[SevenNet-0 (machine-learned potential)] RbK2ReO4 (space group I-4), +1.6% biaxial strain in the (001) plane, other dimensions held: strain energy = 3.014 meV atom⁻¹, average in-plane stress (tensile positive) = 1.306 GPa
[GFN1-xTB (tight binding)] zinc-blende InN, uniaxial strain ε = -1% along [110]: strain energy = 0.451 meV atom⁻¹, uniaxial stress (+ tensile, − compressive) = -0.842 GPa
[SOGGA] Al2TeSe4 (space group I4/m), -2% uniaxial strain along [110]: strain energy = 1.527 meV atom⁻¹, uniaxial stress (+ tensile, − compressive) = -0.972 GPa
[r²SCAN] Pt2Cu5Ni (space group I4/mmm), +2% biaxial strain in the (100) plane: strain energy = 9.367 meV atom⁻¹, average in-plane stress (tensile positive) = 5.994 GPa